Ag3AsS4 in Pmn21 was studied in perturbation theory for the dielectric response (r2SCAN), where its high-frequency relative permittivity used in polaron modelling equals 7.56.
Within perturbation theory for the dielectric response (r2SCAN), BaBS3 in Pnnm is found to have a high-frequency relative permittivity used in polaron modelling of 3.96.